Formula; Symmetry; Method; Bulk modulus [GPa]
K2AlGaTe4; I-42m; DFT-PBEsol; 21
Hf3NbCN3; Pmm2; PET-OMAD-S (machine-learned potential); 265
ZrTiNi2Cu2In2; P-4m2; DFT-PBEsol; 149
MgCuGa; P-62m; DFT-PBEsol; 81
Ti3PbB; Pm-3m; hybrid DFT (HSE06); 140
InAl4P2As3; R3m; DFT-PBEsol; 73
Zr3Te2Se; R32; vdW-DF-C09; 108
ScNi4Ag; F-43m; DFT (r2SCAN); 168
HgCdSSe; R3m; PET-MAD-S 1.6 (machine-learned potential); 51
TiNb5In2; I4/mmm; DFT-PBEsol; 150
Nb8AgPd3; C2/m; DFT-PBEsol; 194
HfAlC2; P4/mmm; hybrid DFT (HSE06); 200
HfRh2Ga; I4/mmm; PET-OMat-S (machine-learned potential); 188
Cd4SSeTe2; P3m1; DFT-PBEsol; 47
BeCd2Hg2Se5; I-4m2; PET-OMat-S (machine-learned potential); 47
ScPd5Al4; P4/mmm; DFT-PBEsol; 157